Simulation summary

Crystal & Symmetry & System & Theory & Result \\
\hline
AlAsPSb & Cc, monoclinic & - & MACE-MPA-0 (machine-learned potential) & min. optical phonon freq. at Γ (imag. as negative) 45.73 cm⁻¹ \\
InN3Sc2 & C2/c, monoclinic & - & r²SCAN & min. optical phonon freq. at Γ (imag. as negative) 135.7 cm⁻¹; directionally averaged lattice thermal conductivity κL at 300 K 11.74 W/mK; average lattice thermal conductivity of the isotopically pure crystal at 300 K 11.75 W/mK \\
Mo3Nb2Zr & P4/mmm, tetragonal & - & PBEsol & elastic stiffness constant C33 302.1 GPa; elastic stiffness constant C44 36.31 GPa; free-carrier plasma energy averaged over all directions 7.394 eV; ħω_p,ab 7.768 eV; intraband plasma frequency ωp (E ∥ c) 6.584 eV; mean ρ0 × λ over crystal directions 6.187 10⁻¹⁶ Ω m² \\
CoMnTe & F-43m, cubic & uniaxial strain ∥ [111]: +1.5% & PET-OMat-S (machine-learned potential) & min. optical phonon freq. at Γ (imag. as negative) 173.7 cm⁻¹ \\